At the DFT-PBEsol level, a (100)-oriented surface of FeB-type hafnium monosilicide (6.8 Å film) shows a WF of 2.97 eV.
According to DFT-r2SCAN, Al-site Be (site 3 of 3) in ordered Ga0.5Al0.5As in #156 (1 in 12) has a unit-cell parameter a of 3.982 angstrom, a c-axis length of 19.69 angstrom, a ⟨d_NN⟩ (dopant site, 4-fold coordination) of 2.303 angstrom and a relative variation of the volume per atom of -1.225 %.
At the DFT-r2SCAN level, a neutral C interstitial defect in yttrium scandium boride YSc3B8 in #191 (24-atom cell) shows a maximum host-atom displacement of 0.433 angstrom.
Experiment gives Mg3P2 (Ia-3) a band gap of 1.6 eV (approximate value). At the DFT-PBEsol level, Mg3P2 in P-3m1 shows a calculated band-gap energy of 1.11 eV.
At the DFT-PBE level, the (10-10) surface of hcp Sc in P63/mmc (17.2 Å film) shows a density of states within about 0.2 eV of the Fermi energy of 2.014 states/eV per atom.
In experiments on bulk Sb2Te3 (R-3m), the band gap is 0.3 eV (300 K). According to HSE06@PBE, a sheet of antimony tritelluride in #62 (1 layer) has a calculated band-gap energy of 1.18 eV.
According to DFT (LDA), a neutral Ga vacancy defect in GaBS2 in #187 (32-atom cell, from the pure elements) (remark: doubtful: it includes the strain energy of another functional's geometry) has an E_form of 3.26 eV.
Experimentally, the (110) surface of InP (F-43m) has an ionisation energy of 5.77 eV (single crystal, (110) face, 1x1 surface). According to DFT-PBEsol, a (110)-oriented surface of zinc blende indium(III) phosphide in #216 (12.5 Å film) has a VBM depth below vacuum of 5.19 eV.
According to DFT (LDA), the cobalt nickel silicide CoNiSi4 in #59 (remark: doubtful: it includes the strain energy of another functional's geometry) has an enthalpy of formation of -0.54 eV/atom.
At the DFT-r2SCAN level, a neutral Hf vacancy defect in hafnium zirconium titanium silicide HfZr2TiSi4 in #6 (32-atom cell) shows a density of states within about 0.4 eV of the Fermi energy of 0.394 states/eV per atom.
According to DFT-PBE, Ta-site Mo in cubic Laves phase TaCo2 (12.5% Mo) has a density of states within about 0.4 eV of the Fermi energy of 1.492 states/eV per atom, a spin polarization P close to the Fermi level of -11.26 % and a maximum site-projected spin moment of 0.367 μ_B.
At the rev-vdW-DF2 level, Br substituting for Se (site 2 of 2) in As4SeS in P3m1 (1 in 6) shows a ΔE_sub of -0.97 eV.
According to MACE-MPA-0 (machine-learned potential), a (11-20)-oriented surface of NaLaOSe in #160 (8.0 Å film) has a surface formation energy of 0.46 J m-2.
At the optB86b-vdW level, a sheet of SnBiSbTe4 in R-3m (2 layers) shows an EA of 4.50 eV.
At the DFT-PBE level, a (001)-oriented surface of scandium aluminum nitride Sc2AlN3 in #139 (6.5 Å film) shows a surface formation energy of 0.91 J m-2.
At the DFT-r2SCAN level, Ti2CN in #59 shows a density of states within about 0.4 eV of the Fermi energy of 0.282 states/eV per atom.